DFT results

- Sc3InGa2N6 [C2/m]: DFT-PBE mean distance from Ga to its 6 nearest neighbours 2.213 Å, mean distance from In to its 6 nearest neighbours 2.300 Å